| Crystal | Case | Functional | Remark | Result |
|---|---|---|---|---|
| the reaction Ru(acac)3* + O* → Ru(acac)2* + CH3C(O)2CHC(CH3)O* on Ru(10-15) | acac: acetylacetonate | harmonic transition-state theory on optB88-vdW//rev-vdW-DF2 | the same calculation in rev-vdW-DF2 missed its lab check on barriers; the saddle is only one stage's, and another may be higher; the barrier may be far too high, as the path may not begin at the reactant's lowest pose; DFT didn't follow the whole path | log10 of the forward rate constant in site⁻¹ s⁻¹ at 200 °C and unit coverages -9.5; log10 of the forward rate constant in site⁻¹ s⁻¹ at 300 °C and unit coverages -5.7; log10 of the forward rate constant in site⁻¹ s⁻¹ at 400 °C and unit coverages -3.1; log10 of the reverse rate constant in s⁻¹ at 300 °C, per site at unit coverages -9.4 |
| breakdown of SiCl2(CH3)2 already adsorbed on iridium (111) into SiCl2CH3* and CH3* | - | harmonic transition-state theory on RPBE//rev-vdW-DF2 | a lower path, on which other bonds change too, may exist; further bonds break past the saddle; the reactant is unbound in this method, so this means little | log10 k_f(200 °C) in s⁻¹ -4.8; log10 k_f(300 °C) in s⁻¹ -2.0; log10 k_f(400 °C) in s⁻¹ 0.0 |
| the reaction CH3NCH* → CH3NC* + H* on Mo(321) | - | harmonic transition-state theory on RPBE//rev-vdW-DF2 | - | log10 k_f(200 °C) in s⁻¹ 8.5; log10 k_f(300 °C) in s⁻¹ 9.3; log10 k_f(400 °C) in s⁻¹ 10.0; log10 of the reverse rate constant in s⁻¹ at 300 °C, per site at unit coverages 4.3 |
| the reaction MoF6* + SiCl3* → MoF5* + SiCl3F* on Si-terminated tetragonal MoSi2(112) | - | harmonic transition-state theory on rev-vdW-DF2 | this method missed its lab check on barriers; the path may rise further; only an estimate, as no saddle converged; further bonds break past the saddle | log10 of the forward rate constant in site⁻¹ s⁻¹ at 200 °C and unit coverages 5.3; log10 of the forward rate constant in site⁻¹ s⁻¹ at 300 °C and unit coverages 6.3; log10 of the forward rate constant in site⁻¹ s⁻¹ at 400 °C and unit coverages 7.0; log10 of the reverse rate constant in s⁻¹ at 300 °C, per site at unit coverages 7.3 |
| decomposition of surface-bound Rh(cyclo-CCHCHCHCH)(CH2CHCHCH2) to adsorbed Rh(CH2CHCHCH2) and adsorbed cyclo-CCHCHCHCH on rhodium (211) | - | harmonic transition-state theory on optB88-vdW//rev-vdW-DF2 | the same calculation in rev-vdW-DF2 missed its lab check on barriers; no saddle, and the path may rise further | log10 k_f(200 °C) in s⁻¹ 7.2; log10 k_f(300 °C) in s⁻¹ 8.2; log10 k_f(400 °C) in s⁻¹ 8.9; log10 of the reverse rate constant in s⁻¹ at 300 °C, per site at unit coverages 7.0 |
| Al–C2H5 scission step Al[MeC(NMe)2](C2H5)* → Al[MeC(NMe)2]* + C2H5* on IrAl(110) (Al/Ir-terminated) | Me-amd: N,N'-dimethylacetamidinate | harmonic transition-state theory on r2SCAN+rVV10//rev-vdW-DF2 | the same calculation in rev-vdW-DF2 missed its lab check on barriers; an earlier saddle may be higher | log10 k_f(200 °C) in s⁻¹ 9.8; log10 k_f(300 °C) in s⁻¹ 10.7; log10 k_f(400 °C) in s⁻¹ 11.3; log10 of the reverse rate constant in s⁻¹ at 300 °C, per site at unit coverages 5.9 |
| elementary step NH2* + * → NH* + H* on CoSi2(111) with Si termination | - | harmonic transition-state theory on optB88-vdW//rev-vdW-DF2 | the same calculation in rev-vdW-DF2 missed its lab check on barriers | log10 k_f(200 °C) in s⁻¹ -1.0; log10 k_f(300 °C) in s⁻¹ 1.5; log10 k_f(400 °C) in s⁻¹ 3.2; log10 of the reverse rate constant in s⁻¹ at 300 °C, per site at unit coverages 7.0 |
| reaction Zn(C2H5)(acac)* → Zn(acac)* + C2H5* on Cu(111) | acac: acetylacetonate | harmonic transition-state theory on optB88-vdW//rev-vdW-DF2 | the same calculation in rev-vdW-DF2 missed its lab check on barriers | log10 k_f(200 °C) in s⁻¹ 9.1; log10 k_f(300 °C) in s⁻¹ 9.7; log10 k_f(400 °C) in s⁻¹ 10.2; log10 of the reverse rate constant in s⁻¹ at 300 °C, per site at unit coverages 10.9; common logarithm of the reaction probability per molecule striking the surface from the gas at 300 °C 0.0 |
| HCl* dissociation to Cl* and H* on the Co(0001) surface | - | harmonic transition-state theory on RPBE//rev-vdW-DF2 | the path may rise further; only an estimate, as no saddle converged; the reactant is unbound in this method, so this means little | log10 k_f(200 °C) in s⁻¹ 9.2; log10 k_f(300 °C) in s⁻¹ 9.6; log10 k_f(400 °C) in s⁻¹ 9.9 |
| reaction ring-C6* → chain-C6* on Ni-terminated δ-Ni2Si(100) (axes b < a < c) | chain-C6: a chain of bare carbon atoms, ring-C6: a ring of bare carbon atoms | harmonic transition-state theory on r2SCAN+rVV10//rev-vdW-DF2 | the same calculation in rev-vdW-DF2 missed its lab check on barriers | log10 k_f(200 °C) in s⁻¹ 10.5; log10 k_f(300 °C) in s⁻¹ 11.0; log10 k_f(400 °C) in s⁻¹ 11.3; common logarithm of the rate constant of the back reaction in s⁻¹ at 300 °C -4.8 |
| the reaction SiCl3* → SiCl2* + Cl* on Si-terminated IrSi(011) (axes b < a < c) | - | harmonic transition-state theory on r2SCAN+rVV10//rev-vdW-DF2 | the same calculation in rev-vdW-DF2 missed its lab check on barriers | log10 k_f(200 °C) in s⁻¹ 12.4; log10 k_f(300 °C) in s⁻¹ 12.4; log10 k_f(400 °C) in s⁻¹ 12.5; log10 of the reverse rate constant in s⁻¹ at 300 °C, per site at unit coverages 5.4 |
| CH3I(ads) → CH3(ads) + I(ads) on Si-terminated PtSi(011) (axes b < a < c) | - | harmonic transition-state theory on optB88-vdW//rev-vdW-DF2 | the same calculation in rev-vdW-DF2 missed its lab check on barriers | log10 k_f(200 °C) in s⁻¹ 8.1; log10 k_f(300 °C) in s⁻¹ 8.8; log10 k_f(400 °C) in s⁻¹ 9.3; log10 of the reverse rate constant in s⁻¹ at 300 °C, per site at unit coverages -10.4; common logarithm of the reaction probability per molecule striking the surface from the gas at 300 °C -1.4 |
| elementary step CH3CH* + * → CH2CH* + H* on NiSi2(111) with Si termination | - | harmonic transition-state theory on r2SCAN+rVV10//rev-vdW-DF2 | the same calculation in rev-vdW-DF2 missed its lab check on barriers | log10 k_f(200 °C) in s⁻¹ 8.2; log10 k_f(300 °C) in s⁻¹ 9.1; log10 k_f(400 °C) in s⁻¹ 9.7; log10 of the reverse rate constant in s⁻¹ at 300 °C, per site at unit coverages 6.0 |
| SiHI2* → SiHI* + I* step on ruthenium/silicon-terminated CsCl-type RuSi(110) | - | harmonic transition-state theory on RPBE//rev-vdW-DF2 | - | log10 k_f(200 °C) in s⁻¹ 8.6; log10 k_f(300 °C) in s⁻¹ 9.3; log10 k_f(400 °C) in s⁻¹ 9.9; log10 of the reverse rate constant in s⁻¹ at 300 °C, per site at unit coverages 8.3 |